{"compound": "TlCrCl3", "space_group": "C2/c", "method": "r²SCAN+rVV10", "maximum local magnetic moment [Bohr magnetons]": 3.35, "volume magnetization μ0M [T]": 0.00, "ferromagnetic stabilization energy relative to the lowest competing magnetic order [meV per magnetic atom]": -52}
{"compound": "MgBeF4", "space_group": "I41/a", "method": "r²SCAN0", "calculated energy band gap [eV]": 11.75}